Computed values

| Compound | Case | Method | Remark | ¹⁷O NMR quadrupolar coupling parameter C_Q [MHz] |
|---|---|---|---|---|
| a-InGaZnO<sub>4</sub> model prepared by cooling at 3 K/ps | O atom (bonded to 2 In and 2 Zn; 3.25 Å from the defect) at an O vacancy holding one H (charge -1; as H on metal; the missing O was bonded to 2 In, 1 Ga and 1 Zn; nearest metals Zn at 1.7 Å, Ga at 1.7 Å, In at 2.0 Å, In at 2.3 Å and Zn at 3.2 Å) | HSE06 on r2SCAN geometries | such values missed their lab check; a learned potential made the glass; it may ionize in a larger cell; metals trap two of the electrons, and in HSE06 such forms are almost never as stable as charge +1 | 3.00 |